Calculated properties

At the DFT-HSE06 level, a S-on-Zn antisite defect in zinc-blende ZnS (overall spin moment 0 μB when the defect charge is 0, 1 μB when it is -1) shows an E(−/0) - E_VBM of 1.99 eV and an E_CBM - E(−/0) of 1.39 eV.